As measured, NiFe2O4 (spinel, Fd-3m) has a bulk modulus of 182 GPa. Calculations on NiFe2O4 (P4122) with r2SCAN+U+rVV10 yield a bulk modulus of 202 GPa.

With r2SCAN+U, we obtain for triclinic AgV2O6 (#2) a bulk modulus of 100 GPa.